Simulation summary

rhombohedral CHf$_{2}$N$_{4}$Ti$_{3}$ in #166 by r2SCAN+D3(BJ)-ATM+SOC => density of states within about 0.4 eV of the Fermi level 0.353 states/eV per atom
IrNiAs in P4/nmm by r2SCAN => density of states within about 0.4 eV of the Fermi level 0.209 states/eV per atom
Ga3In2Sb5 in R3m, neutral Ga-on-Sb antisite (site 1 of 5), 30-atom cell by r2SCAN => density of states within about 0.4 eV of the Fermi level 0.170 states/eV per atom
Sc6In2CN in Fm-3m by LDA => density of states within about 0.4 eV of the Fermi level 0.323 states/eV per atom, energy of mixing from Sc3InN and Sc3InC in the Pm-3m structure -9.450 meV/atom
orthorhombic BiZn in #61 by r2SCAN+D3(BJ) => density of states within about 0.4 eV of the Fermi level 0.090 states/eV per atom
tetragonal Al$_{2}$NiRu in #123 by LDA => density of states within about 0.4 eV of the Fermi level 0.369 states/eV per atom
monoclinic HfSi$_{4}$Zr$_{3}$ in #6 by PBE => density of states within about 0.4 eV of the Fermi level 0.312 states/eV per atom
rhombohedral CdCuSe$_{2}$ in #160, Cl$_{Se}$ defect (next to 1 Cd and 3 Cu), 25% Cl-doped by PBEsol (remark: doubtful) => density of states within about 0.4 eV of the Fermi level 0.380 states/eV per atom
A15 CoV$_{3}$ by PBEsol => density of states within about 0.4 eV of the Fermi level 0.984 states/eV per atom
trigonal NNbTa in #157, neutral V$_{Nb}$ defect, 27-atom host supercell by PBEsol => density of states within about 0.4 eV of the Fermi level 0.384 states/eV per atom
GaAl3As4 in P-3m1, Si substituting for Al (site 2 of 2), 1 in 12 by LDA => density of states within about 0.4 eV of the Fermi level 0.310 states/eV per atom
VN in P63/mmc, O substituting for N, 5.56% O by r2SCAN => density of states within about 0.4 eV of the Fermi level 0.304 states/eV per atom
C15 Fe$_{2}$Zr, Cu$_{Fe}$ defect, on 1 of 16 sublattice sites by PBE => density of states within about 0.4 eV of the Fermi level 0.902 states/eV per atom, spin polarisation near the Fermi level -17.02 %, net spin moment of the cell 21.1 μB, largest spin moment on one atom 1.743 μB
cubic CGe$_{3}$Si$_{4}$ in #215 by LDA => density of states within about 0.4 eV of the Fermi level 0.078 states/eV per atom, highest zone-centre vibration of the computed cell 580.3 cm⁻¹, energy of mixing from SiGe and SiC in the F-43m structure 265.3 meV/atom
trigonal NbS$_{2}$Se$_{2}$W in #156, neutral S$_{Se}$ defect (next to 3 W), 24-atom host supercell by PBE+D3(BJ) (remark: doubtful) => density of states within about 0.4 eV of the Fermi level 0.380 states/eV per atom
Nb2Cd3P4 in P-43m, Ag substituting for Cd, 1 in 12 by PBEsol => density of states within about 0.4 eV of the Fermi level 0.558 states/eV per atom
WC-type NbN in P-6m2, Bi substituting for Nb, 5.56% Bi by PBEsol => density of states within about 0.4 eV of the Fermi level 0.130 states/eV per atom
HfTiN2 in P4/mmm, neutral N vacancy (next to 4 Hf and 2 Ti), 32-atom cell by r2SCAN => density of states within about 0.4 eV of the Fermi level 0.417 states/eV per atom
orthorhombic AsCuPPd$_{2}$ in #25 by LDA => density of states within about 0.4 eV of the Fermi level 0.583 states/eV per atom
cubic Laves phase NaPt$_{2}$, Sr$_{Na}$ defect, on 1 of 8 sublattice sites by revTPSS => density of states within about 0.4 eV of the Fermi level 0.369 states/eV per atom
TiTaSi4 in F222, Sc substituting for Ti, 1 in 6 by r2SCAN+D3(BJ)-ATM => density of states within about 0.4 eV of the Fermi level 0.248 states/eV per atom
cubic CSn$_{7}$ in #215 by PBE+D3(BJ) => density of states within about 0.4 eV of the Fermi level 0.326 states/eV per atom
orthorhombic Au$_{2}$Ge$_{2}$Sr in #69 by SCAN => density of states within about 0.4 eV of the Fermi level 0.331 states/eV per atom
1T-TiSe2 in P-3m1, As substituting for Se, 5.56% As by PBE+D3(BJ) => density of states within about 0.4 eV of the Fermi level 0.334 states/eV per atom
HfZr2TiSi4 in Pm by r2SCAN+D3(BJ)-ATM => density of states within about 0.4 eV of the Fermi level 0.304 states/eV per atom
monoclinic GaInSeTe in #10 by PBEsol+SOC => density of states within about 0.4 eV of the Fermi level 0.394 states/eV per atom
orthorhombic GaZn in #42 by PBE => density of states within about 0.4 eV of the Fermi level 0.309 states/eV per atom
HfZr2TiN2 in Amm2, neutral Hf vacancy, 24-atom cell by PW91 => density of states within about 0.4 eV of the Fermi level 0.637 states/eV per atom
monoclinic CoGe$_{4}$NiPd$_{2}$ in #6, Ga$_{Ge}$ defect (site 1 of 4), 12.5% Ga-doped by PBEsol => density of states within about 0.4 eV of the Fermi level 0.338 states/eV per atom
tetragonal CuO$_{2}$Sn in #99, Cd$_{Cu}$ defect, on 1 of 8 sublattice sites by LDA (remark: doubtful) => density of states within about 0.4 eV of the Fermi level 0.373 states/eV per atom
hexagonal MoNbS$_{4}$ in #187, ε$_{biaxial}$ = -1.2%, strain plane (0001) by GFN1-xTB (tight binding) => density of states within about 0.4 eV of the Fermi level 0.463 states/eV per atom
trigonal Pt$_{3}$Se$_{4}$Te$_{2}$ in #156 by rev-vdW-DF2 => density of states within about 0.4 eV of the Fermi level 0.306 states/eV per atom